Simulation summary

According to hybrid DFT (HSE06), AgLaO$_{2}$ (space group P2/c) has a mean separation ⟨d⟩ between silver and its 2 closest neighbors of 2.102 Å.
According to BLYP, HfFeIr2Co2AlGa (space group P-4m2) (1 + 1 superlattice) has a calculated bandgap of 0.0 eV.